First-principles data

* Ca4CrV3O12 (P-1): r2SCAN+U density 4.33 g/cm³, energy above competing phases 21 meV/atom
* hexagonal Tb₃YN₂ (P6₃/mmc): r2SCAN density 7.80 g/cm³, energy above competing phases 39 meV/atom, states at Fermi level 0.34 per eV per atom
* LiCuMn5Te8 (P3m1): r2SCAN density 5.85 g/cm³, energy above competing phases 76 meV/atom, cohesive energy 3.12 eV/atom, states at Fermi level 0.39 per eV per atom
* orthorhombic BaNbO₂N (Pmc2₁): r2SCAN density 6.35 g/cm³, energy above competing phases -48 meV/atom, cohesive energy 6.33 eV/atom